Computed values

tetragonal Ti2CaSrO6 (I-42m, #121) | HSE06 (remark: doubtful: the cell and its end members may not have kept one structure) | excess enthalpy over a mechanical mixture of I4/mcm CaTiO3 and I4/mcm SrTiO3: 8.127 meV atom⁻¹